When an As_{Ag} center in AgNCO (P2_1/m) (1 in 8) is calculated with rVV10, the theoretical widest band gap in the vicinity of the Fermi level is 1.128 eV and the theoretical ε(lowest unoccupied) − ε(highest occupied) is 0.384 eV.
When a Cd_{Na} center in NaLaTl2I6 (R3) (1 in 4) is calculated with DFT-HSE06 (remark: doubtful: a missing or small moment may come from starting with too little spin, or none), the theoretical widest band gap in the vicinity of the Fermi level is 2.277 eV and the theoretical ε(lowest unoccupied) − ε(highest occupied) is 0.000 eV.
We ran SCAN+rVV10 on a Sn_{P} center (site 2 of 4) in Ga6AlP4As3 (Imm2) (1 in 8) and found that its theoretical widest band gap in the vicinity of the Fermi level is 0.816 eV and its theoretical ε(lowest unoccupied) − ε(highest occupied) is 0.000 eV.
In experiments on undoped CuAlS2 (chalcopyrite), the band gap is 3.5 eV (approximate). When a Te_{S} center in CuAu-ordered CuAlS2 (1 in 32) is calculated with DFT-HSE06, the theoretical widest band gap in the vicinity of the Fermi level is 2.534 eV and the theoretical ε(lowest unoccupied) − ε(highest occupied) is 2.534 eV.
We ran M06-SX on a Ge_{Re} center in ReSTe (F-43m) (1 in 16) and found that its theoretical widest band gap in the vicinity of the Fermi level is 0.308 eV, its net spin magnetisation per cell is 1 μB and its largest local spin magnetic moment μ_spin is 0.574 μB.
We ran DFT-PBEsol on a V_{Eu}⁰ center in EuI2 (Pbca) (24-atom cell) and found that its theoretical widest band gap in the vicinity of the Fermi level is 2.093 eV and its theoretical ε(lowest unoccupied) − ε(highest occupied) is 0.000 eV.
We ran MS1 on a v_{V}⁰ center in MgV2Cl6 (C2/m) (27-atom cell) (remark: not the ground state) and found that its theoretical widest band gap in the vicinity of the Fermi level is 2.114 eV and its theoretical ε(lowest unoccupied) − ε(highest occupied) is 0.169 eV.
We ran DFT-HSE06 on BeCd4SSe4 (R3m) and found that its theoretical widest band gap in the vicinity of the Fermi level is 1.769 eV and its theoretical ε(lowest unoccupied) − ε(highest occupied) is 1.769 eV.
We ran HSE06+D3(BJ) on a S_{I} center (2-fold site) in PoI4 (P-1) (1 in 24) (remark: doubtful) and found that its theoretical widest band gap in the vicinity of the Fermi level is 1.345 eV.
When a neutral Zn interstitial in Zn4S3Te (R3m) (48-atom cell) is calculated with DFT-PBEsol, the theoretical widest band gap in the vicinity of the Fermi level is 0.397 eV and the theoretical ε(lowest unoccupied) − ε(highest occupied) is 0.397 eV.
Experimentally, CuInS2 (chalcopyrite) has a band gap of 1.5 eV (direct, rounded value). We ran HISS on CuAu-type CuInS2 and found that its theoretical widest band gap in the vicinity of the Fermi level is 1.605 eV and its theoretical ε(lowest unoccupied) − ε(highest occupied) is 1.605 eV.
We ran BEEF-vdW on a B_{O} center (site 2 of 3) in WAlO4 (C2/m) (1 in 24) (remark: doubtful) and found that its theoretical widest band gap in the vicinity of the Fermi level is 0.653 eV.
When a Na_{Rb} center in RbH3O2 (Cmc2_1) (1 in 6) is calculated with DFT (LDA), the theoretical widest band gap in the vicinity of the Fermi level is 3.943 eV and the theoretical ε(lowest unoccupied) − ε(highest occupied) is 3.943 eV.
When a H_{i}⁰ center in BaTi2AlO6 (Cm) (30-atom cell) is calculated with DFT-r2SCAN, the theoretical widest band gap in the vicinity of the Fermi level is 1.793 eV and the theoretical ε(lowest unoccupied) − ε(highest occupied) is 0.000 eV.
Experimentally, undoped In2Ge2O7 (C2/m) has a band gap of 4.43 eV. When a Pt_{In} center in monoclinic In2Ge2O7 (1 in 6) is calculated with DFT-r2SCAN, the theoretical widest band gap in the vicinity of the Fermi level is 1.107 eV and the theoretical ε(lowest unoccupied) − ε(highest occupied) is 1.107 eV.
When a P_{S} center (site 3 of 3) in ordered In0.875Ga0.125Se0.625S0.375 (P3m1) (1 in 12) is calculated with HSE06+D3(BJ), the theoretical widest band gap in the vicinity of the Fermi level is 0.575 eV, the theoretical ε(lowest unoccupied) − ε(highest occupied) is 0.195 eV, the net spin magnetisation per cell is 1 μB and the largest local spin magnetic moment μ_spin is 0.328 μB.